Simulation summary

1. 2H-MoS2 (space group P63/mmc) with Fe replacing 4.17% of the Mo atoms (7.7×10²⁰ cm⁻³), bulk, neutral dopants in a periodic supercell, pristine r2SCAN+rVV10 lattice constants, C2v site symmetry, SOC neglected: r²SCAN on r²SCAN+rVV10 geometries (remark: not checked against measurements; another form is close in energy, and other methods may prefer it) calculated mean energy of the minority-spin impurity band in the gap (above the valence band edge) 0.84 eV, calculated bottom of the minority-spin impurity band in the gap (above the valence band edge) 0.49 eV, calculated top of the minority-spin impurity band in the gap (above the valence band edge) 0.96 eV, filling of the minority-spin impurity band in the gap 0.0 %, share on Fe of the minority-spin impurity band in the gap 44 %, share on Fe's neighbors of the minority-spin impurity band in the gap 10 %